DFT (PBEsol) gives Fe₂Co₃ZnO₈ in Imm2 a mean bond length at the Co site for 4-fold coordination of 1.904 Å. DFT (PBEsol) gives Co₃NiHfZrSi₄ in P2 a mean bond length at the Co site for 4-fold coordination of 2.223 Å and a mean bond length at the Ni site for 4-fold coordination of 2.236 Å. DFT (r2SCAN) gives Hf6Co3NiSi6 in Cm a mean bond length at the Co site for 4-fold coordination of 2.301 Å and a mean bond length at the Ni site for 4-fold coordination of 2.320 Å.